compound	symmetry	functional	formation energy [eV/atom]
Fe2TcBr8	C2/m	r2SCAN+U+rVV10	-0.6